{"formula": "gaseous Mn(MeCp)(CO)3", "case": "name: tricarbonyl(methylcyclopentadienyl)manganese", "xc": "G0W0@ωB97X-D3(BJ)//ωB97X-D3(BJ)", "remark": "not checked against measurements", "binding energy of occupied level 13, counted from the highest, with levels of like energy grouped [eV]": 17.3, "binding energy of occupied level 14, counted from the highest, with levels of like energy grouped [eV]": 18.2, "binding energy of occupied level 15, counted from the highest, with levels of like energy grouped [eV]": 18.2, "binding energy of occupied level 16, counted from the highest, with levels of like energy grouped [eV]": 18.3, "binding energy of occupied level 17, counted from the highest, with levels of like energy grouped [eV]": 18.6, "binding energy of occupied level 18, counted from the highest, with levels of like energy grouped [eV]": 18.8}
{"formula": "gaseous BF3(NHMe2)", "case": "name: (dimethylamine)trifluoroboron", "xc": "G0W0@ωB97X-D3(BJ)//ωB97X-D3(BJ)", "binding energy of occupied level 13, counted from the highest, with levels of like energy grouped [eV]": 18.6, "binding energy of occupied level 14, counted from the highest, with levels of like energy grouped [eV]": 19.5}
{"formula": "gaseous Ge(allyl)Cl3", "case": "name: (allyl)trichlorogermane", "xc": "G0W0@ωB97X-D3(BJ)//ωB97X-D3(BJ)", "remark": "not checked against measurements", "binding energy of occupied level 13, counted from the highest, with levels of like energy grouped [eV]": 22.9, "binding energy of occupied level 14, counted from the highest, with levels of like energy grouped [eV]": 25.0, "binding energy of occupied level 15, counted from the highest, with levels of like energy grouped [eV]": 25.5, "binding energy of occupied level 16, counted from the highest, with levels of like energy grouped [eV]": 26.3}
{"formula": "gaseous WOCl4(thf)", "case": "name: tetrachlorooxo(tetrahydrofuran)tungsten", "xc": "G0W0@ωB97X-D3(BJ)//ωB97X-D3(BJ)", "remark": "not checked against measurements", "binding energy of occupied level 13, counted from the highest, with levels of like energy grouped [eV]": 14.6, "binding energy of occupied level 14, counted from the highest, with levels of like energy grouped [eV]": 14.7, "binding energy of occupied level 15, counted from the highest, with levels of like energy grouped [eV]": 14.8, "binding energy of occupied level 16, counted from the highest, with levels of like energy grouped [eV]": 15.1, "binding energy of occupied level 17, counted from the highest, with levels of like energy grouped [eV]": 15.7, "binding energy of occupied level 18, counted from the highest, with levels of like energy grouped [eV]": 15.9}
{"formula": "gaseous GeCl4(py)", "case": "name: tetrachloro(pyridine)germanium", "xc": "G0W0@ωB97X-D3(BJ)//ωB97X-D3(BJ)", "binding energy of occupied level 13, counted from the highest, with levels of like energy grouped [eV]": 15.3, "binding energy of occupied level 14, counted from the highest, with levels of like energy grouped [eV]": 15.7, "binding energy of occupied level 15, counted from the highest, with levels of like energy grouped [eV]": 16.9, "binding energy of occupied level 16, counted from the highest, with levels of like energy grouped [eV]": 17.1, "binding energy of occupied level 17, counted from the highest, with levels of like energy grouped [eV]": 17.7, "binding energy of occupied level 18, counted from the highest, with levels of like energy grouped [eV]": 18.7}
{"formula": "gaseous Pd(O2CH)", "case": "name: (formato)palladium", "xc": "G0W0@ωB97X-D3(BJ)//ωB97X-D3(BJ)", "remark": "not checked against measurements", "binding energy of occupied level 13, counted from the highest, with levels of like energy grouped [eV]": 14.9, "binding energy of occupied level 14, counted from the highest, with levels of like energy grouped [eV]": 15.7, "binding energy of occupied level 15, counted from the highest, with levels of like energy grouped [eV]": 16.5, "binding energy of occupied level 16, counted from the highest, with levels of like energy grouped [eV]": 19.7, "binding energy of occupied level 17, counted from the highest, with levels of like energy grouped [eV]": 30.0, "binding energy of occupied level 18, counted from the highest, with levels of like energy grouped [eV]": 32.9}
{"formula": "gaseous Cu(OMe)2", "case": "name: dimethoxocopper", "xc": "G0W0@ωB97X-D3(BJ)//ωB97X-D3(BJ)", "remark": "not checked against measurements", "binding energy of occupied level 13, counted from the highest, with levels of like energy grouped [eV]": 13.8, "binding energy of occupied level 14, counted from the highest, with levels of like energy grouped [eV]": 14.7, "binding energy of occupied level 15, counted from the highest, with levels of like energy grouped [eV]": 15.1, "binding energy of occupied level 16, counted from the highest, with levels of like energy grouped [eV]": 15.1, "binding energy of occupied level 17, counted from the highest, with levels of like energy grouped [eV]": 15.2, "binding energy of occupied level 18, counted from the highest, with levels of like energy grouped [eV]": 15.2}
{"formula": "gaseous Si(nPr)Cl3", "case": "name: trichloro(propyl)silane", "xc": "G0W0@ωB97X-D3(BJ)//ωB97X-D3(BJ)", "binding energy of occupied level 13, counted from the highest, with levels of like energy grouped [eV]": 17.6}
{"formula": "gaseous C2F3", "case": "name: trifluorovinyl radical", "xc": "G0W0@ωB97X-D3(BJ)//ωB97X-D3(BJ)", "remark": "not checked against measurements", "binding energy of occupied level 13, counted from the highest, with levels of like energy grouped [eV]": 26.1, "binding energy of occupied level 14, counted from the highest, with levels of like energy grouped [eV]": 38.8, "binding energy of occupied level 15, counted from the highest, with levels of like energy grouped [eV]": 40.3}
{"formula": "gaseous SiMe3(OEt)", "case": "name: ethoxytrimethylsilane", "xc": "G0W0@ωB97X-D3(BJ)//ωB97X-D3(BJ)", "binding energy of occupied level 13, counted from the highest, with levels of like energy grouped [eV]": 17.2}
{"formula": "gaseous RuCl(OH)", "case": "name: chloro(hydroxo)ruthenium", "xc": "G0W0@ωB97X-D3(BJ)//ωB97X-D3(BJ)", "remark": "not checked against measurements", "binding energy of occupied level 13, counted from the highest, with levels of like energy grouped [eV]": 14.1, "binding energy of occupied level 14, counted from the highest, with levels of like energy grouped [eV]": 16.8, "binding energy of occupied level 15, counted from the highest, with levels of like energy grouped [eV]": 17.4, "binding energy of occupied level 16, counted from the highest, with levels of like energy grouped [eV]": 24.1, "binding energy of occupied level 17, counted from the highest, with levels of like energy grouped [eV]": 30.0, "binding energy of occupied level 18, counted from the highest, with levels of like energy grouped [eV]": 30.7}
{"formula": "gaseous WCl4(NH2)", "case": "name: amidotetrachlorotungsten", "xc": "G0W0@ωB97X-D3(BJ)//ωB97X-D3(BJ)", "remark": "not checked against measurements", "binding energy of occupied level 13, counted from the highest, with levels of like energy grouped [eV]": 14.1, "binding energy of occupied level 14, counted from the highest, with levels of like energy grouped [eV]": 14.3, "binding energy of occupied level 15, counted from the highest, with levels of like energy grouped [eV]": 14.7, "binding energy of occupied level 16, counted from the highest, with levels of like energy grouped [eV]": 15.7, "binding energy of occupied level 17, counted from the highest, with levels of like energy grouped [eV]": 18.1, "binding energy of occupied level 18, counted from the highest, with levels of like energy grouped [eV]": 24.6}
{"formula": "gaseous Mo(C6H6)(CO)3", "case": "name: (benzene)tricarbonylmolybdenum", "xc": "G0W0@ωB97X-D3(BJ)//ωB97X-D3(BJ)", "remark": "not checked against measurements", "binding energy of occupied level 13, counted from the highest, with levels of like energy grouped [eV]": 18.5, "binding energy of occupied level 14, counted from the highest, with levels of like energy grouped [eV]": 20.6, "binding energy of occupied level 15, counted from the highest, with levels of like energy grouped [eV]": 24.7, "binding energy of occupied level 16, counted from the highest, with levels of like energy grouped [eV]": 27.4, "binding energy of occupied level 17, counted from the highest, with levels of like energy grouped [eV]": 33.4}
{"formula": "gaseous GeCpMe3", "case": "name: (cyclopentadienyl)trimethylgermane", "xc": "G0W0@ωB97X-D3(BJ)//ωB97X-D3(BJ)", "binding energy of occupied level 13, counted from the highest, with levels of like energy grouped [eV]": 17.9}
{"formula": "gaseous MoF5(NHtBu)", "case": "name: (tert-butylamido)pentafluoromolybdenum", "xc": "G0W0@ωB97X-D3(BJ)//ωB97X-D3(BJ)", "remark": "not checked against measurements", "binding energy of occupied level 13, counted from the highest, with levels of like energy grouped [eV]": 15.3, "binding energy of occupied level 14, counted from the highest, with levels of like energy grouped [eV]": 15.5, "binding energy of occupied level 15, counted from the highest, with levels of like energy grouped [eV]": 16.1, "binding energy of occupied level 16, counted from the highest, with levels of like energy grouped [eV]": 16.1, "binding energy of occupied level 17, counted from the highest, with levels of like energy grouped [eV]": 16.7, "binding energy of occupied level 18, counted from the highest, with levels of like energy grouped [eV]": 17.3}
{"formula": "gaseous MoO2(NH2)(iPr-amd)", "case": "name: amido(N,N'-diisopropylacetamidinato)dioxomolybdenum", "xc": "G0W0@ωB97X-D3(BJ)//ωB97X-D3(BJ)", "remark": "not checked against measurements", "binding energy of occupied level 13, counted from the highest, with levels of like energy grouped [eV]": 12.9, "binding energy of occupied level 14, counted from the highest, with levels of like energy grouped [eV]": 13.5, "binding energy of occupied level 15, counted from the highest, with levels of like energy grouped [eV]": 13.6, "binding energy of occupied level 16, counted from the highest, with levels of like energy grouped [eV]": 13.6, "binding energy of occupied level 17, counted from the highest, with levels of like energy grouped [eV]": 13.7, "binding energy of occupied level 18, counted from the highest, with levels of like energy grouped [eV]": 14.4}
{"formula": "gaseous HfCp2Cl2", "case": "name: dichlorobis(cyclopentadienyl)hafnium", "xc": "G0W0@ωB97X-D3(BJ)//ωB97X-D3(BJ)", "remark": "not checked against measurements", "binding energy of occupied level 13, counted from the highest, with levels of like energy grouped [eV]": 23.0, "binding energy of occupied level 14, counted from the highest, with levels of like energy grouped [eV]": 23.2, "binding energy of occupied level 15, counted from the highest, with levels of like energy grouped [eV]": 27.5}
{"formula": "gaseous tBuNH2", "case": "name: tert-butylamine", "xc": "G0W0@ωB97X-D3(BJ)//ωB97X-D3(BJ)", "remark": "not checked against measurements", "binding energy of occupied level 13, counted from the highest, with levels of like energy grouped [eV]": 22.4, "binding energy of occupied level 14, counted from the highest, with levels of like energy grouped [eV]": 24.5, "binding energy of occupied level 15, counted from the highest, with levels of like energy grouped [eV]": 27.9}
{"formula": "gaseous Ag(dmae)", "case": "name: (2-dimethylaminoethoxo)silver", "xc": "G0W0@ωB97X-D3(BJ)//ωB97X-D3(BJ)", "remark": "not checked against measurements", "binding energy of occupied level 13, counted from the highest, with levels of like energy grouped [eV]": 16.6, "binding energy of occupied level 14, counted from the highest, with levels of like energy grouped [eV]": 18.7, "binding energy of occupied level 15, counted from the highest, with levels of like energy grouped [eV]": 20.7, "binding energy of occupied level 16, counted from the highest, with levels of like energy grouped [eV]": 23.3, "binding energy of occupied level 17, counted from the highest, with levels of like energy grouped [eV]": 27.7, "binding energy of occupied level 18, counted from the highest, with levels of like energy grouped [eV]": 29.0}
{"formula": "gaseous Ni(OH)(acac)", "case": "name: (acetylacetonato)(hydroxo)nickel", "xc": "G0W0@ωB97X-D3(BJ)//ωB97X-D3(BJ)", "remark": "not checked against measurements", "binding energy of occupied level 13, counted from the highest, with levels of like energy grouped [eV]": 12.0, "binding energy of occupied level 14, counted from the highest, with levels of like energy grouped [eV]": 12.4, "binding energy of occupied level 15, counted from the highest, with levels of like energy grouped [eV]": 12.8, "binding energy of occupied level 16, counted from the highest, with levels of like energy grouped [eV]": 12.9, "binding energy of occupied level 17, counted from the highest, with levels of like energy grouped [eV]": 13.3, "binding energy of occupied level 18, counted from the highest, with levels of like energy grouped [eV]": 13.4}
{"formula": "gaseous Ta(NtBu)Cl", "case": "name: (tert-butylimido)chlorotantalum", "xc": "G0W0@ωB97X-D3(BJ)//ωB97X-D3(BJ)", "remark": "not checked against measurements; spin-contaminated", "binding energy of occupied level 13, counted from the highest, with levels of like energy grouped [eV]": 22.4, "binding energy of occupied level 14, counted from the highest, with levels of like energy grouped [eV]": 22.9, "binding energy of occupied level 15, counted from the highest, with levels of like energy grouped [eV]": 24.5, "binding energy of occupied level 16, counted from the highest, with levels of like energy grouped [eV]": 26.7}
{"formula": "gaseous Ge(tBu)Cl3", "case": "name: (tert-butyl)trichlorogermane", "xc": "G0W0@ωB97X-D3(BJ)//ωB97X-D3(BJ)", "remark": "not checked against measurements", "binding energy of occupied level 13, counted from the highest, with levels of like energy grouped [eV]": 22.9, "binding energy of occupied level 14, counted from the highest, with levels of like energy grouped [eV]": 24.9, "binding energy of occupied level 15, counted from the highest, with levels of like energy grouped [eV]": 25.7, "binding energy of occupied level 16, counted from the highest, with levels of like energy grouped [eV]": 26.3}
{"formula": "gaseous SiMe2(nBu)", "case": "name: butyldimethylsilicon", "xc": "G0W0@ωB97X-D3(BJ)//ωB97X-D3(BJ)", "remark": "not checked against measurements", "binding energy of occupied level 13, counted from the highest, with levels of like energy grouped [eV]": 15.4, "binding energy of occupied level 14, counted from the highest, with levels of like energy grouped [eV]": 16.2, "binding energy of occupied level 15, counted from the highest, with levels of like energy grouped [eV]": 19.2, "binding energy of occupied level 16, counted from the highest, with levels of like energy grouped [eV]": 19.2, "binding energy of occupied level 17, counted from the highest, with levels of like energy grouped [eV]": 20.6, "binding energy of occupied level 18, counted from the highest, with levels of like energy grouped [eV]": 22.0}
{"formula": "gaseous VOCl2", "case": "name: dichlorooxovanadium", "xc": "G0W0@ωB97X-D3(BJ)//ωB97X-D3(BJ)", "remark": "not checked against measurements", "binding energy of occupied level 13, counted from the highest, with levels of like energy grouped [eV]": 29.2}
{"formula": "gaseous GaMe(NEt2)", "case": "name: (diethylamido)(methyl)gallium", "xc": "G0W0@ωB97X-D3(BJ)//ωB97X-D3(BJ)", "remark": "not checked against measurements", "binding energy of occupied level 13, counted from the highest, with levels of like energy grouped [eV]": 19.0, "binding energy of occupied level 14, counted from the highest, with levels of like energy grouped [eV]": 20.4, "binding energy of occupied level 15, counted from the highest, with levels of like energy grouped [eV]": 21.8, "binding energy of occupied level 16, counted from the highest, with levels of like energy grouped [eV]": 22.7, "binding energy of occupied level 17, counted from the highest, with levels of like energy grouped [eV]": 24.3, "binding energy of occupied level 18, counted from the highest, with levels of like energy grouped [eV]": 24.3}
{"formula": "gaseous GeHCl2", "case": "name: dichlorogermyl radical", "xc": "G0W0@ωB97X-D3(BJ)//ωB97X-D3(BJ)", "remark": "not checked against measurements", "binding energy of occupied level 13, counted from the highest, with levels of like energy grouped [eV]": 25.7}